Simulation summary

1. film of cubic Yb(110) on monoclinic Pt3Si(10-1): r²SCAN+rVV10 work of separation W_sep 3.96 J/m^2, minimum distance across the interface d_min 2.70 Å, ΔΦ (film relative to the substrate) -2.44 eV
2. body-centered tetragonal In(001) deposited on cubic AlP(110): r²SCAN+rVV10 with HSE06 band edges (remark: this method failed a lab check: a barrier's change between two metals on one substrate) n-type Schottky barrier 0.82 eV, p-type Schottky barrier 1.45 eV
3. Pm-3m YAg(110) on Fd-3m Bi2Sn2O7(110): r²SCAN+rVV10 with HSE06 band edges (remark: this method failed a lab check: a barrier's change between two metals on one substrate) p-type Schottky barrier 2.83 eV
4. 2D heterostructure PtS2/MoSeTe: r²SCAN+rVV10 with HSE06 band edges band offset CBM(top layer) − CBM(bottom layer) -0.754 eV